compound; symmetry; method; result
Pb2Zr2N3F3; Pmmm; r²SCAN; formation energy -1.7 eV/atom
tetragonal Ge5S2SeTe2; I4mm, tetragonal; MS2; hole mass (harmonic mean over directions) 0.161 m_e